compound	space group	theory	remark	electron effective mass m* [m_0]
CaMgSe2	Cmcm	DFT-r2SCAN	-	0.32
LuAuSTe	R-3m	r²SCAN+D3(BJ)	doubtful: the gap is so narrow that the bands may be inverted	0.04
ordered ZnSiPSb0.5As0.5	P1	DFT-PBEsol	-	0.22
Ba3SSe2	P-3m1	TASK	-	0.44
MgYNO	Pmc21	DFT-HSE06	-	0.32
HgCd3S3Se	R3m	BEEF-vdW	doubtful: the gap is so narrow that the bands may be inverted	0.05
Rb6OTe2	P-3m1	DFT-PBEsol	-	0.25
Sr3SeTe2	P-3m1	MS0	-	0.38
Ca2LaTaO6	R-3	DFT-PBEsol	-	0.76
Ga2Al4P3Sb3	P-4m2	DFT-r2SCAN	-	0.19
Sr2AuO2Br	R-3m	DFT-r2SCAN	-	0.62
ordered In1.5Al0.5S3	R3	DFT-HSE06	-	0.13
Zr2TiS3H3I3	Cm	HSE06+D3(BJ)	-	0.90
NaLaTe2	R-3m	r²SCAN+D3(BJ)	-	0.49
YLiSTe	R-3m	r²SCAN+D3(BJ)	-	1.20
ordered K0.5Li0.5SnBr3	R3	DFT-PBEsol	-	0.58
ordered KMg0.5Cd0.5As	P-4m2	rMGGAC	-	0.19
AuBGeO4	I-4	DFT-PBEsol	-	0.36
GaAl2B2N5	Imm2	DFT-r2SCAN	-	0.42
Pb6STe5	P-3m1	DFT-PBEsol	doubtful	0.12
Ba2LaBiO6	R-3	DFT-HSE06	-	0.50
Na3AgAu2C6	C2/m	DFT-r2SCAN	-	0.30
BaCaHgSb2	Cmc21	r²SCAN+SOC	doubtful: the gap is so narrow that the bands may be inverted	0.13
YSbO2F2	P-4m2	DFT-PBEsol	-	0.45
Al4Si4TeS3	Pm	rVV10	doubtful	0.46
cesium dibromoiodate(I)	P63/mmc	BEEF-vdW	doubtful: it relaxed to a cell whose proportions differ from the given one's by over 8%	0.94
Cs4Au2BiSb	Amm2	DFT-HSE06	-	0.24
CaAgPO4	I-4	DFT-r2SCAN	-	0.57
Ca2In4S5O3	Cm	SOGGA	-	0.24
NaAg2TiF7	Cm	DFT-PBEsol	-	0.83
ordered CsSbS0.5TeSe0.5	P1	optB86b-vdW	-	0.74
BaBTe3	P1	DFT-PBEsol	-	0.89